Simulation summary

Within DFT-r2SCAN, Fe2Si (P-62m, hexagonal) is found to have a density of states within about 0.2 eV of the Fermi energy of 0.392 states/eV per atom, a spin polarization around the Fermi energy of -66.34 % and a maximum spin magnetic moment on a single atom of 2.580 μB. Within rev-vdW-DF2, a (110) film of Mn2VNb (~10 Å thick) is found to have a density of states within about 0.2 eV of the Fermi energy of 0.850 states/eV per atom.